Computed values

CH3CH2CH3(ads) on Mo5Si3(110) with Si termination; r2SCAN+rVV10//rev-vdW-DF2 (remark: the same calculation in rev-vdW-DF2 missed its lab check on binding energies); harmonic ΔG_ads at 200 °C, 10 Pa 0.72 eV; harmonic ΔG_ads at 300 °C, 10 Pa 0.93 eV; harmonic ΔG_ads at 400 °C, 10 Pa 1.13 eV
gas-phase ion-pair formation e⁻ + AlMe2(NHMe) → AlMe(NHMe)⁺ + CH3⁻ + e⁻; PBE0-D3(BJ)//ωB97X-D3(BJ) (remark: not checked against measurements); thermodynamic energy threshold E_thr at 0 K 9.87 eV
amorphous In-Ga-Zn oxide (In:Ga:Zn = 4:2:3), In atom (with a share of the trapped electrons; neighbours O at 2.12, 2.15, 2.19, 2.36 and 2.42 Å; nearest metal Zn at 2.78 Å; 4.71 Å from the defect) at interstitial H (charge -1; as a hydroxyl; nearest metals Ga at 2.3 Å, Zn at 2.5 Å, Zn at 2.5 Å, Zn at 2.5 Å and Ga at 2.6 Å); LAK on r2SCAN geometries (remark: such values missed their lab check, which had only other elements; a learned potential made the glass; it may ionize in a larger cell; metals trap two of the electrons, and in HSE06 such forms are almost never as stable as charge +1; the sign means little, as η is near 1); ¹¹⁵In C_Q -111 MHz; electric-field-gradient (EFG) asymmetry η 0.85
the aqueous reaction H2O2 + SiH(SiH3)(OSiH3)2 → H2O + Si(OH)(SiH3)(OSiH3)2, undissociated molecules at 1 mol/L in pure water, no explicit solvent; LC-ωPBE-D3(BJ)/SMD//B3LYP-D4 (remark: checked against only a few measurements); ΔG at 25 °C -449.0 kJ mol⁻¹
NTi (No. 225), suspended (100)-oriented film, 2.96 nm in thickness,, thickness of 14 atomic planes; PBEsol on rescaled r2SCAN geometries; Fermi-level DOS per atom 0.399 states/(eV atom)
Si4O5N2 in the amorphous state, reaction Si-O + NH3 → Si-NH2 + H-O of one molecule with one Si-O bond, one site selected for a low-lying transition state and product, d(Si–O) = 1.67 Å, ∠Si–O–Si = 91°, attacked Si with 3 O and 1 N neighbors, leaving O with 2 Si; r2SCAN+rVV10 (remark: a learned potential made the glass; the highest of 2 saddles); calculated Γ-point band gap of the cell at the transition state 4.33 eV
Bi-doped polar orthorhombic Hf0.5Zr0.5O2 (Pca2₁) with Bi on 18.8% of cation sites and charge-compensating vacancies on 4.69% of O sites, zero external stress, single Hf13Zr13Bi6O61 SQS cell, concerted ferroelectric switching by O migration across the cation layers via Pbcm; HSE06 on r2SCAN+rVV10 geometries (remark: not checked against measurements); ferroelectric switching barrier 146.6 meV per formula unit
gas-phase reaction CrCp(CO)2(NO) → CrCp(CO)2 + NO; PBE0-D3(BJ); d(Cr-N) to the leaving ligand in the reactant 1.661 angstrom; Σ(Wiberg-Mayer bond orders) to the leaving ligand 1.45; relaxed force constant of the dissociating bond 576 N/m; net charge on the dissociating ligand in the undissociated reactant from Bader analysis -0.43 e; vertical electronic dissociation energy (unrelaxed fragments) 308 kJ mol⁻¹
gaseous TiH2, name: titanium dihydride; CCSD(T)//ωB97X-D3(BJ) (remark: not checked against measurements; a ground state's spin is unsure; not a one-electron transition, so may not be a spectrum's first strong band); vertical detachment energy of the anion 0.70 eV
non-crystalline HfO2 with 6.7 surface OH groups per square nanometer, reaction O-H* + HfCp2Cl2 → O-Hf(C5H5)2Cl* + HCl (HfCp2Cl2 = dichlorobis(cyclopentadienyl)hafnium) at a full inhibitor layer of bis(dimethylamino)dimethylsilane (bound by SiMe2(NMe2)2 + H* → SiC4H12N* + C2H7N; 1.7 per nm²), less one molecule per cell,, surface cell area 1.19 nm²; r2SCAN+rVV10 (remark: not checked against measurements; from a constrained structure, not a true saddle; one patch of a glass that a learned potential made); energy of the transition state with respect to the separated reactants 0.14 eV; reaction barrier from the adsorbed state 1.45 eV; inhibitor-induced shift in transition-state energy (inhibited minus uninhibited surface, each at its best site) 0.70 eV
gas-phase reaction AlBr3(py) → AlBr3 + pyridine, py: pyridine; ωB97M-V//PBE0-D3(BJ) (remark: this method missed its lab check); BDE at 298 K 165.6 kJ mol⁻¹; reaction Gibbs energy, ΔrG, at T = 298 K and p = 1 bar 118 kJ mol⁻¹; reaction Gibbs energy, ΔrG, at T = 500 K and p = 1 bar 83 kJ mol⁻¹; reaction Gibbs energy, ΔrG, at T = 700 K and p = 1 bar 48 kJ mol⁻¹
4H-CSi, substitutional lanthanum on the carbon site (La_{C}), 4H polytype, off-center La on the hexagonal C site, charge state -1, free-carrier scattering neglected, directionally averaged; r2SCAN + T-matrix and Boltzmann transport (remark: this method missed its lab check on dopants that give free carriers; the defect's scattering is probably a little low; rough, as it's largely extrapolated to long waves); κ_lat(300 K) at a defect concentration of 1×10²¹ cm⁻³ 36.0 W/m·K
the gas-phase dissociation BMe(NEtMe) → B(NEtMe) + CH3; B2GP-PLYP-D3(BJ)//ωB97X-D3(BJ) (remark: not checked against measurements); bond dissociation energy at 0 K 2.92 eV
amorphous In-Ga-Zn-O (In:Ga:Zn = 1:4:1), O atom (bonded to 2 Ga and 1 Zn; 2.66 Å from the defect) at interstitial H (charge -1; as H on metal; nearest metals Ga at 1.5 Å, Zn at 1.7 Å, Ga at 2.9 Å, Ga at 3.3 Å and Ga at 3.4 Å); r2SCAN (remark: such values missed their lab check; a learned potential made the glass; usually not the lowest form at this charge); ¹⁷O C_Q 4.61 MHz; electric-field-gradient (EFG) asymmetry η 0.59
SiClI3* -> SiClI2* + I* on δ-Ni2Si(100) with Ni termination, in the b < a < c setting; harmonic transition-state theory on optB88-vdW//rev-vdW-DF2 (remark: the same calculation in rev-vdW-DF2 missed its lab check on barriers; a bond is so stretched that an adsorbate may be little more than its pieces; the saddle has no imaginary mode on a rigid slab; the barrier may be too low, as DFT didn't follow the whole path; the saddle is mainly another motion than the bond's breaking); log10 of the reverse reaction rate per site in s⁻¹ at unit coverages and 300 °C -5.6
gaseous Bi(OMe), name: methoxobismuth; ωB97M-V//ωB97X-D3(BJ) (remark: the singlet is spin-contaminated, so the true gap is probably about twice this); ΔE(triplet → singlet) excluding zero-point energy 0.22 eV
hydroxylated anatase TiO2(001), with 4.7 terminal OH per nm², surface Ti atom (bonded to 5 O, and to O of the adsorbate; 1.5 Å below the adsorbate-free surface's top heavy atom) beside the adsorbed product of the step O-TiCl3* + H2O → O-TiCl2(OH)* + HCl (earlier: TiCl4 binds at O-H and loses Cl as HCl), coverage 0.78 per nm²; HSE06 ΔSCF on r2SCAN+rVV10 geometries (remark: its lab check passed, but had no case like this; the real surface's full reconstruction is left out; the product may have lower forms; less sure for a transition metal in a compound); Ti 2p3/2 relative binding energy (substrate line set to zero) 0.05 eV
the Si-terminated fluorite NiSi2(111) / 8 C atoms per nm² / Si-terminated fluorite NiSi2(111) junction, listed from the bottom up, close-packed rows parallel, the two leads aligned; r2SCAN (remark: an idealized interface; a lower structure may exist); Bader net charge per nm² of interface, C -10.1 e/nm²
C (No. 227), sheared along [100] on (001), cell otherwise free to relax; RPBE (remark: past the first instability in r2SCAN); true (Cauchy) shear stress when sheared by 31.5% 122.8 GPa; true (Cauchy) shear stress when sheared by 35% 123.1 GPa; true (Cauchy) shear stress when sheared by 38.5% 120.5 GPa
Hf2Si (No. 140), off-center N on the Si site; r2SCAN + defect scattering theory (remark: not checked against measurements); direction-averaged residual resistivity per atomic percent in the dilute limit 14.4 μΩ cm per at.%; specific residual resistivity along the a axis (dilute limit) 16.7 μΩ cm per at.%; out-of-plane (c-axis) residual resistivity per at.%, dilute limit 9.82 μΩ cm per at.%
clean Si(100)-p(2×2) with buckled dimers, band of the Mo-Cl stretch of Cl bonded to Mo (mixed with the motion of the slab's own bonds; one mode per cell) at the reacting site after the step MoO2Cl2 → MoO2Cl* + Cl*, 1.2 nm² surface cell; rev-vdW-DF2 (remark: not checked against measurements; the product may have lower forms; less sure, as it couples to atoms that were held); per-cell infrared absorption intensity for light polarized normal to the surface 0.6 km/mol
reaction RhCl(PF3)2* → RhCl(PF3)* + PF3* on Si-terminated MnP-type RhSi(011) (axes b < a < c); harmonic transition-state theory on RPBE//rev-vdW-DF2 (remark: it probably has a faster way to split); log10(kf/s⁻¹) at 200 °C 3.0; log10(kf/s⁻¹) at 300 °C 4.6; log10(kf/s⁻¹) at 400 °C 5.7; log10 of the reverse reaction rate per site in s⁻¹ at unit coverages and 300 °C 8.6; log10 of the fraction of gas-phase collisions with the surface that lead to reaction at 300 °C 0.0
beta-Si3N4 (P63/m), Os on Si's site, net spin 1 μB at charge -3 and 2 μB at charge -4; r2SCAN + one-dimensional multiphonon theory with HSE06 coupling (remark: one charge is never the lowest (negative U); the spin is unsure; an unsure charge correction; the repulsion is overstated; such values missed their lab check badly, and real capture can be far faster); electron capture cross section by direct multiphonon emission at 300 K for the defect in charge state -3 9.7e-23 cm²
CdBr2 on InSe (antiparallel heterobilayer, AbbA CbA stacking), stacking sequence read from the bottom up, capital letters denote anions, lattice-matched by strain; LDA (remark: not checked against measurements); ΔE_stack w.r.t. AbbA BaC -1.22 meV per unit cell; perpendicular distance between facing atomic planes of neighbouring layers 2.946 angstrom; electrostatic potential of the top vacuum region relative to the bottom one 99.4 mV; in-plane rigid-layer mode frequency 14.3 1/cm; rigid-layer breathing mode frequency 24.6 1/cm
Rh (No. 225), isolated [111] wire in vacuum, 1.06 nm in diameter,, 42 atoms/cell; r2SCAN (remark: magnetic here, unlike the bulk, perhaps spuriously); average bond length change upon relaxation from the ideal cut -1.4 %; maximum internuclear distance across the wire 9.4 angstrom
Ga2O3 in the amorphous state, one He atom, most stable site in a single supercell, center 2.72 Å from the nearest unperturbed host atom, shortest guest–host distance d(He–O) = 2.76 Å; r2SCAN on r2SCAN+rVV10 geometries (remark: not checked against measurements; a learned potential made the glass); solution energy E_sol (gas-phase reference, negative = bound) 0.06 eV
AsGeSe (No. 52), substitutional chlorine on the selenium site (Cl_{Se}); HSE06 (remark: a charge may not be stable; this method missed its lab check); transition level ε(+1/0) measured from the VBM 1.56 eV; transition level ε(+1/0) measured down from the CBM 0.75 eV; transition level ε(0/−1) measured from the VBM 1.57 eV; transition level ε(0/−1) measured down from the CBM 0.74 eV
wurtzite AlN with Ca on 8.33% of the cation sites and Ti on 8.33% of the cation sites, stress-free, one quasi-random Al40Ca4Ti4N48 cell, uniform polarization reversal through the layered hexagonal structure; HSE06 on r2SCAN+rVV10 geometries (remark: not checked against measurements); ferroelectric switching barrier 183.2 meV per formula unit
the aqueous cleavage of the Si-Si bond of Si(SiH3)2(OH)-SiH3 (a cluster model of silicon) by HF, 3 further explicit waters, etchant at 1 mol/L, associative path; ωB97M-V/SMD//B3LYP-D4 (remark: this method missed its lab check; the change with temperature is unreliable); activation free energy at 80 °C (largest rise from the reactants or any earlier minimum) 102.7 kJ mol⁻¹; base-10 logarithm of the per-bond Eyring rate in s⁻¹ at 80 °C and an etchant concentration of 1 mol L⁻¹ -2.3
Mo(acac)2/Mo(110), acac: acetylacetonate; optB88-vdW//rev-vdW-DF2 (remark: the same calculation in rev-vdW-DF2 missed its lab check); formation energy ΔEf with respect to solid molybdenum and gaseous CH4, H2O and H2 5.29 eV
InGaZnO4 in the amorphous state, O atom (bonded to 3 In; 3.04 Å from the defect) at an O vacancy holding one H (charge +1; as H on metal; the missing O was bonded to 2 In and 1 Ga; nearest metals Ga at 1.9 Å, In at 2.1 Å, In at 2.7 Å, In at 3.5 Å and In at 3.6 Å); r2SCAN (remark: such values missed their lab check; a learned potential made the glass); ¹⁷O C_Q 5.78 MHz; electric-field-gradient (EFG) asymmetry η 0.65
N2H4* dissociation to 2 NH2* on W(110); rev-vdW-DF2 (remark: not checked against measurements); reaction energy at infinite separation of the adsorbed species -2.76 eV